Calculations on a substitutional Cr impurity at the Si site in β-SiC (defect charge +2, conc. 1E20 cm-3, temp. 300 K, relaxation-time approx., w/o free-carrier scattering) with r2SCAN + T-matrix and Boltzmann transport (remark: this method missed its lab check on dopants that give free carriers; the defect's scattering is probably a little low; may not be converged in the phonon mesh) yield a phonon frequency f_50 at 50% of the accumulated κ$_{ph}$ of 3.1 THz and a cutoff phonon mean free path for 50% accumulation of κ$_{lat}$ of 1000 nm.